Relaxed structures from a DFT study of the Al vacancy at the As core of the 90° Shockley partial in AlAs (F-43m)

They can include metastable forms and reference structures, such as a clean host or a free molecule. Learned potentials proposed many of the starting structures, and made any amorphous part.

The defect in the dipole's cell (Al287As288, charge -1, net moment 2 μB), relaxed in r2SCAN:
575
Lattice="19.6482 -19.728 0.0167 22.0094 19.728 -0.0284 0 0 16.0645" pbc="T T T"
Al 22.739 -16.023 0.015
As 22.639 -13.562 0.008
As 10.992 -10.27 0.015
As 17.982 -10.268 0.005
Al 20.304 -9.45 0.005
As 20.338 -6.988 0.004
As 27.231 -6.995 0.004
Al 22.659 -6.161 0.003
Al 29.54 -6.185 0.029
Al 8.618 -6.129 0.014
As 36.25 -3.763 0.023
As 8.533 -3.661 0.016
As 22.781 -3.7 -0.003
As 29.586 -3.737 0.033
Al 3.816 -2.869 0.014
Al 18.21 -2.874 -0.002
Al 25.108 -2.865 0
Al 27.99 0.331 0.005
Al 1.107 0.415 0.019
As 21.2 2.875 -0.006
As 35.504 2.852 -0.014
Al 23.545 3.703 -0.003
Al 16.681 3.756 -0.004
As 30.666 6.096 0.022
As 16.742 6.198 0.007
As 23.645 6.165 -0.001
Al 19.049 7.003 0.001
Al 25.984 6.97 0.006
Al 32.996 6.963 -0.004
As 12.156 9.441 -0.004
As 26.008 9.441 0
As 19.063 9.455 0.011
Al 14.452 10.258 0.037
Al 21.368 10.281 -0.001
Al 28.338 10.264 0.011
As 21.322 12.742 -0.002
As 28.308 12.739 -0.006
Al 16.704 13.52 0.014
Al 23.631 13.562 -0.009
As 23.515 16.023 -0.018
Al 18.863 16.84 -0.01
As 3.452 -0.42 0.077
Al 7.995 0.429 0.055
Al 30.688 3.593 0.077
As 14.413 12.704 0.096
Al 14.08 0.637 0.161
Al 31.84 -2.798 0.299
As 32.274 -0.303 0.957
Al 11.523 0.642 1.535
As 34.702 -0.533 1.771
As 12.25 -3.6 1.87
As 29.093 -0.537 1.938
Al 24.39 0.407 1.939
As 10.968 2.982 1.935
As 16.984 -16.842 2.012
Al 19.292 -16.019 2.019
As 19.179 -13.56 2.015
As 26.071 -13.519 1.993
Al 14.497 -12.753 2.015
Al 21.487 -12.739 2.015
As 14.485 -10.27 2.01
As 21.451 -10.281 2.011
As 28.342 -10.264 2
Al 23.757 -9.451 2.012
Al 30.654 -9.491 2.015
Al 9.828 -9.421 2.031
Al 16.818 -9.447 2.015
As 30.638 -7.063 2.026
As 16.857 -6.976 2.019
As 23.782 -7 2.009
As 9.837 -6.921 2.022
Al 19.196 -6.161 2.013
Al 26.091 -6.188 2.009
Al 12.186 -6.09 1.956
As 5.038 -3.674 2.029
As 19.326 -3.698 2.017
As 26.17 -3.746 2
Al 35.085 -2.961 2.028
Al 21.671 -2.862 2.004
Al 28.453 -2.866 2.008
Al 14.68 -2.848 1.981
As 22.019 -0.414 1.986
Al 17.508 0.424 2.01
Al 39.313 0.429 1.979
As 31.9 2.696 2.03
As 4.238 2.87 2.002
As 17.756 2.878 2.005
As 24.715 2.862 1.987
Al 27.108 3.638 1.995
Al 34.22 3.609 1.986
Al 20.076 3.706 2.004
Al 6.493 3.766 1.972
Al 13.244 3.824 2.003
As 27.157 6.12 2.004
As 34.18 6.108 1.99
As 13.297 6.249 2.009
As 20.178 6.166 2.009
Al 29.511 6.915 2.045
Al 8.716 7.029 1.962
Al 15.608 7.009 2.018
Al 22.496 6.994 2.006
As 29.522 9.417 2.017
As 15.608 9.451 2.035
As 22.524 9.458 2.008
Al 17.906 10.269 2.018
Al 24.846 10.28 2.006
As 17.86 12.72 2.022
As 24.814 12.748 2.002
Al 20.151 13.555 2.006
Al 27.136 13.584 2.004
As 20.031 16.012 1.994
Al 22.319 16.849 1.987
As 21.992 19.304 1.987
Al 32.905 -6.204 2.127
Al 7.362 -2.795 2.059
As 15.186 -0.42 2.056
Al 4.66 0.425 2.055
As 7.057 -0.34 2.176
As 32.821 -3.762 2.295
As 11.815 -0.415 3.747
Al 27.828 0.314 3.816
Al 11.182 -2.801 3.938
As 38.114 -0.414 3.936
Al 35.716 0.415 3.873
As 20.45 -16.854 4.025
Al 22.747 -16.025 4.03
As 15.687 -13.567 4.02
As 22.635 -13.57 4.023
Al 18.008 -12.743 4.022
Al 24.929 -12.738 4.019
As 10.991 -10.296 4.029
As 17.983 -10.279 4.019
As 24.887 -10.29 4.018
Al 20.303 -9.457 4.019
Al 27.189 -9.484 4.013
Al 13.314 -9.419 4.013
As 27.184 -7.052 4.019
As 20.341 -6.996 4.016
As 13.335 -6.923 3.996
Al 29.494 -6.298 4.033
Al 22.659 -6.163 4.014
Al 15.693 -6.129 4.023
Al 8.68 -6.028 4.035
As 29.46 -3.897 4.001
As 15.794 -3.654 4.031
As 22.781 -3.706 4.011
As 36.257 -3.743 4.037
As 8.705 -3.505 4.042
Al 3.792 -2.877 4.026
Al 18.181 -2.857 4.019
Al 25.105 -2.876 4
As 3.456 -0.423 4.015
As 25.453 -0.435 3.957
Al 1.128 0.418 4
Al 20.905 0.42 4.011
As 28.254 2.768 4.008
As 14.332 2.883 3.982
As 21.211 2.873 4.005
As 35.463 2.867 3.994
As 7.565 3.016 4.006
Al 16.635 3.707 4.015
Al 23.557 3.696 3.992
Al 37.792 3.694 3.987
Al 9.854 3.808 3.988
As 30.682 5.99 4.037
As 9.86 6.245 3.965
As 16.724 6.163 4.023
As 23.656 6.165 4.006
Al 32.99 6.928 4.004
Al 12.157 7.038 4.016
Al 19.033 6.983 4.017
Al 25.995 6.976 4.003
As 19.053 9.439 4.021
As 12.149 9.469 4.02
As 26.028 9.456 4.008
Al 14.457 10.249 4.044
Al 21.358 10.271 4.015
Al 28.362 10.295 4.013
As 21.313 12.731 4.012
As 28.36 12.79 4.006
Al 16.704 13.532 4.031
Al 23.621 13.555 4.006
As 23.498 16.014 3.996
Al 18.86 16.862 3.99
As 18.54 -0.408 4.058
Al 14.094 0.423 4.075
Al 30.696 3.427 4.069
As 14.428 12.684 4.08
Al 31.628 -2.903 4.326
Al 8.041 0.617 4.285
As 31.075 -0.52 4.8
Al 10.351 0.616 5.412
As 28.836 -0.64 5.834
As 34.787 -0.474 5.932
Al 39.301 0.417 5.943
As 16.966 -16.853 6.026
Al 19.281 -16.03 6.032
As 19.171 -13.568 6.033
As 26.066 -13.523 6.041
Al 14.512 -12.735 6.027
Al 21.481 -12.747 6.032
As 14.493 -10.26 6.017
As 21.444 -10.288 6.03
As 28.339 -10.27 6.022
Al 23.749 -9.459 6.024
Al 30.646 -9.484 6.048
Al 9.829 -9.427 6.033
Al 16.825 -9.445 6.024
As 16.865 -6.979 6.018
As 23.768 -7.009 6.027
As 9.838 -6.926 6.037
Al 19.201 -6.162 6.022
Al 26.078 -6.211 6.026
Al 12.184 -6.078 6.022
As 26.139 -3.77 6.027
As 5.005 -3.711 6.026
As 19.333 -3.701 6.016
As 12.245 -3.584 6.028
Al 28.452 -3.042 6.014
Al 21.676 -2.865 6.016
Al 35.102 -2.929 6.039
Al 7.314 -2.818 6.036
As 22.036 -0.418 6.007
Al 24.38 0.42 5.971
As 4.22 2.872 6.029
As 10.989 2.943 5.95
As 17.751 2.873 6.022
As 24.699 2.872 6.005
Al 20.074 3.698 6.012
Al 27.074 3.659 5.981
Al 34.276 3.672 6.038
Al 6.486 3.758 6.04
Al 13.271 3.75 5.998
As 27.15 6.134 6.011
As 34.201 6.146 6.016
As 13.294 6.196 6.006
As 20.177 6.161 6.022
Al 29.506 6.918 6.016
Al 8.714 7.019 5.988
Al 15.596 6.998 6.031
Al 22.496 6.985 6.013
As 15.603 9.443 6.049
As 22.52 9.449 6.02
As 29.52 9.418 6.016
Al 17.905 10.257 6.028
Al 24.841 10.265 6.014
As 17.865 12.706 6.027
As 24.8 12.73 6.012
Al 20.151 13.559 6.017
Al 27.12 13.558 6.008
As 20.029 16.02 6
Al 22.319 16.854 6.002
As 22.013 19.314 5.98
As 30.637 -7.055 6.056
Al 32.935 -6.27 6.116
Al 14.658 -2.8 6.062
As 6.749 -0.415 6.11
Al 4.474 0.41 6.069
Al 17.382 0.426 6.072
As 32.887 -3.845 6.19
As 14.998 -0.351 6.194
As 31.967 2.789 6.165
Al 32.519 0.366 6.496
As 10.217 -0.412 7.691
Al 10.831 -2.796 7.939
Al 27.924 0.391 7.911
Al 35.944 0.385 7.892
As 20.439 -16.858 8.044
Al 22.733 -16.025 8.048
As 15.684 -13.563 8.04
As 22.636 -13.563 8.041
Al 18.007 -12.739 8.042
Al 24.923 -12.698 8.035
As 10.99 -10.279 8.049
As 17.978 -10.273 8.037
As 24.899 -10.251 8.034
Al 20.301 -9.452 8.037
Al 13.322 -9.44 8.029
Al 27.208 -9.446 8.028
As 13.365 -6.962 8.008
As 20.336 -6.988 8.036
As 27.228 -6.998 8.036
Al 15.714 -6.154 8.029
Al 22.657 -6.159 8.034
Al 8.608 -6.139 8.046
As 36.264 -3.787 8.031
As 8.515 -3.679 8.05
As 15.848 -3.694 8.024
As 22.781 -3.697 8.033
Al 3.809 -2.872 8.045
Al 18.21 -2.869 8.029
Al 25.109 -2.865 8.025
As 18.589 -0.425 8.017
As 25.531 -0.42 7.961
As 38.263 -0.433 7.984
Al 20.914 0.424 8.003
As 28.248 2.839 7.998
As 35.482 2.827 8.037
As 7.633 2.877 8.015
As 21.208 2.876 8.022
As 14.414 3.023 8.019
Al 23.549 3.703 8.012
Al 37.799 3.698 8.019
Al 9.882 3.777 7.96
Al 16.697 3.776 8.031
As 9.857 6.216 7.986
As 16.756 6.217 8.04
As 23.647 6.165 8.024
Al 12.161 7 8.015
Al 19.057 7.014 8.032
Al 25.986 6.966 8.02
Al 32.992 6.952 8.024
As 12.155 9.433 8.025
As 26.006 9.436 8.025
As 19.064 9.465 8.039
Al 21.369 10.285 8.029
Al 28.337 10.251 8.026
As 21.318 12.744 8.028
As 28.301 12.724 8.019
Al 16.711 13.498 8.036
Al 23.628 13.561 8.022
As 23.508 16.021 8.012
Al 18.872 16.832 8.016
Al 29.541 -6.206 8.061
As 29.604 -3.751 8.059
As 3.442 -0.423 8.111
Al 1.102 0.412 8.052
Al 7.927 0.402 8.078
Al 30.648 3.607 8.096
As 30.657 6.097 8.053
Al 14.455 10.238 8.066
As 14.422 12.677 8.114
Al 31.922 -3.006 8.264
Al 13.977 0.626 8.283
As 32.492 -0.614 8.81
Al 11.653 0.614 9.386
As 34.791 -0.614 9.817
As 12.257 -3.581 9.888
As 16.987 -16.847 10.047
As 19.179 -13.56 10.048
As 26.07 -13.526 10.025
Al 14.478 -12.772 10.048
Al 21.488 -12.737 10.048
As 14.476 -10.285 10.043
As 21.453 -10.277 10.043
As 28.338 -10.271 10.032
Al 16.811 -9.455 10.047
Al 30.653 -9.511 10.046
Al 23.76 -9.445 10.044
As 16.854 -6.982 10.049
As 23.788 -6.989 10.041
Al 19.192 -6.163 10.045
Al 26.1 -6.178 10.041
Al 12.189 -6.07 9.982
As 19.324 -3.698 10.048
As 26.193 -3.72 10.035
Al 21.667 -2.86 10.036
Al 14.698 -2.819 10.012
As 28.841 -0.476 9.982
As 22.012 -0.41 10.019
Al 24.367 0.424 9.968
Al 39.318 0.426 10.013
As 4.233 2.865 10.033
As 10.975 2.938 9.956
As 17.777 2.879 10.035
As 24.7 2.874 10.022
Al 34.196 3.569 10.044
Al 20.086 3.71 10.036
Al 27.078 3.666 10.026
Al 6.49 3.755 9.997
Al 13.238 3.811 9.999
As 27.148 6.14 10.035
As 34.152 6.073 10.028
As 13.3 6.242 10.039
As 20.185 6.17 10.039
Al 8.714 7.022 9.99
Al 15.607 7.01 10.05
Al 22.501 6.995 10.035
As 29.518 9.438 10.044
As 22.525 9.459 10.038
Al 24.847 10.276 10.035
As 24.811 12.744 10.032
Al 20.152 13.552 10.04
Al 27.133 13.578 10.031
As 20.03 16.009 10.029
Al 22.319 16.846 10.022
As 21.997 19.302 10.028
Al 19.295 -16.019 10.053
Al 9.83 -9.413 10.059
As 30.642 -7.084 10.057
As 9.841 -6.915 10.05
As 5.031 -3.682 10.058
Al 35.141 -3.045 10.068
Al 28.507 -2.933 10.055
Al 7.353 -2.802 10.091
As 15.28 -0.422 10.08
Al 4.647 0.419 10.094
Al 17.554 0.418 10.052
Al 29.495 6.947 10.064
As 15.608 9.452 10.075
Al 17.907 10.267 10.052
As 17.86 12.718 10.058
Al 32.931 -6.288 10.17
As 7.029 -0.351 10.219
As 31.765 2.774 10.164
As 32.88 -3.861 10.316
Al 31.077 0.398 10.528
As 11.804 -0.394 11.697
Al 27.711 0.403 11.948
Al 35.731 0.41 11.947
Al 24.932 -12.738 12.048
As 24.888 -10.289 12.049
Al 27.19 -9.485 12.043
Al 13.316 -9.412 12.042
As 20.342 -6.994 12.048
As 13.337 -6.917 12.021
Al 22.66 -6.16 12.048
As 22.782 -3.702 12.042
Al 25.106 -2.876 12.041
Al 11.196 -2.768 11.954
As 25.395 -0.422 12.01
As 38.12 -0.421 11.969
Al 1.136 0.418 12.043
Al 14.092 0.406 12.034
As 14.332 2.874 11.99
As 21.214 2.878 12.044
As 35.461 2.858 12.032
As 7.569 3.009 12.031
Al 16.631 3.703 12.031
Al 23.554 3.705 12.038
Al 37.798 3.694 12.017
Al 9.86 3.803 11.972
As 9.861 6.242 11.992
As 23.655 6.171 12.042
Al 12.157 7.034 12.037
Al 19.034 6.983 12.047
Al 25.993 6.983 12.047
Al 32.993 6.95 12.043
As 26.027 9.462 12.043
Al 21.36 10.27 12.048
Al 28.358 10.306 12.046
As 21.314 12.731 12.047
As 28.361 12.798 12.036
Al 23.622 13.553 12.039
As 23.499 16.013 12.031
Al 18.868 16.853 12.032
As 20.457 -16.855 12.058
Al 22.753 -16.026 12.062
As 15.683 -13.569 12.052
As 22.637 -13.569 12.055
Al 18.007 -12.744 12.053
As 10.992 -10.281 12.061
As 17.982 -10.279 12.051
Al 20.303 -9.456 12.051
As 27.185 -7.05 12.051
Al 29.501 -6.325 12.063
Al 15.695 -6.131 12.054
Al 8.683 -6.021 12.061
As 29.488 -3.913 12.051
As 36.27 -3.764 12.105
As 15.799 -3.66 12.06
As 8.715 -3.5 12.067
Al 3.795 -2.88 12.059
Al 18.184 -2.855 12.052
As 3.468 -0.424 12.069
As 18.577 -0.411 12.101
Al 20.922 0.424 12.058
As 28.221 2.832 12.06
As 30.651 6.105 12.097
As 16.726 6.16 12.053
As 19.053 9.439 12.056
As 12.151 9.465 12.054
Al 14.46 10.241 12.093
Al 16.712 13.513 12.078
Al 30.636 3.616 12.165
As 14.432 12.676 12.153
Al 31.697 -3.022 12.328
Al 8.051 0.611 12.306
As 31.177 -0.609 12.857
Al 10.387 0.63 13.383
As 28.868 -0.615 13.837
As 14.494 -10.255 14.047
Al 12.187 -6.078 14.049
As 19.332 -3.703 14.049
As 12.246 -3.585 14.047
As 34.786 -0.467 13.985
Al 24.361 0.43 14.047
Al 39.302 0.419 13.983
As 17.74 2.873 14.049
As 10.977 2.956 13.96
Al 20.069 3.699 14.049
Al 13.255 3.756 13.982
As 13.294 6.199 14.034
As 34.202 6.158 14.048
Al 8.719 7.022 14.012
As 24.805 12.733 14.046
Al 27.125 13.562 14.042
As 20.032 16.019 14.044
Al 22.323 16.854 14.039
As 22.013 19.313 14.015
As 16.976 -16.851 14.052
Al 19.289 -16.027 14.061
As 19.174 -13.566 14.063
As 26.071 -13.521 14.072
Al 14.515 -12.729 14.06
Al 21.485 -12.744 14.063
As 21.447 -10.285 14.061
As 28.343 -10.266 14.053
Al 23.753 -9.455 14.055
Al 30.652 -9.481 14.08
Al 9.83 -9.415 14.069
Al 16.826 -9.444 14.057
As 16.866 -6.979 14.05
As 23.773 -7.004 14.058
As 30.641 -7.05 14.094
As 9.84 -6.917 14.066
Al 19.202 -6.163 14.055
Al 26.085 -6.206 14.061
As 26.149 -3.76 14.057
As 5.014 -3.706 14.059
Al 28.464 -3.034 14.053
Al 21.675 -2.865 14.052
Al 35.096 -2.922 14.093
Al 7.327 -2.821 14.059
Al 14.658 -2.824 14.087
As 22.029 -0.418 14.059
Al 4.509 0.414 14.114
Al 17.4 0.427 14.091
As 4.231 2.873 14.063
As 24.691 2.88 14.052
Al 27.064 3.669 14.072
Al 34.274 3.686 14.07
Al 6.496 3.761 14.062
As 27.144 6.145 14.06
As 20.175 6.161 14.055
Al 15.597 6.995 14.06
Al 22.495 6.986 14.052
Al 29.486 6.966 14.09
As 15.605 9.44 14.096
As 22.522 9.45 14.055
As 29.513 9.453 14.061
Al 17.907 10.256 14.067
Al 24.843 10.268 14.052
As 17.868 12.705 14.078
Al 20.153 13.558 14.055
Al 32.925 -6.227 14.174
As 6.801 -0.412 14.166
As 15.001 -0.369 14.17
As 31.954 2.818 14.157
As 32.86 -3.782 14.308
Al 32.557 0.424 14.619
As 10.358 -0.385 15.726
As 13.365 -6.959 16.038
Al 10.862 -2.81 15.977
As 25.558 -0.428 15.987
As 38.254 -0.426 16.017
Al 35.934 0.404 15.953
As 28.279 2.805 16.039
As 14.357 3.035 16.046
Al 37.813 3.71 16.04
Al 9.883 3.793 15.97
As 9.861 6.228 16.019
Al 12.165 7.007 16.044
As 20.444 -16.855 16.075
As 15.694 -13.553 16.069
Al 18.014 -12.733 16.072
Al 24.925 -12.695 16.065
As 24.901 -10.249 16.065
Al 13.325 -9.436 16.06
Al 27.211 -9.442 16.06
Al 15.715 -6.157 16.062
As 15.845 -3.694 16.059
As 18.567 -0.427 16.058
Al 20.901 0.422 16.05
As 7.641 2.889 16.05
